DFT results

We ran r2SCAN+rVV10 on Y$_3$Pd$_2$ (R-3, no. 148) and found that its cell volume per atom is 24.2 Å3/atom.
We ran r2SCAN on Ho₄NaS₅ (Immm) and found that its cell volume per atom is 20.8 Å3/atom.